First-principles data

When CsRb2P7 (No. 76) is calculated with HSE06 hybrid DFT, the ΔHf is -0.46 eV/atom. We ran r2SCAN meta-GGA on sodium hexafluorophosphate (NaPF6) (No. 146) and found that its net magnetic moment μ is 0.00 μB/atom. We ran r2SCAN+rVV10 on Sn5As2Te8 (No. 164) and found that its density is 6.46 g/cc, its energy above the convex hull of competing phases is 31 meV atom⁻¹, its atomisation energy per atom is 3.06 eV/atom and its density of states at the Fermi level is 0.06 per eV per atom. When Na4MgFe2As4 (No. 121) is calculated with r2SCAN+rVV10, the ΔHf is -0.41 eV/atom.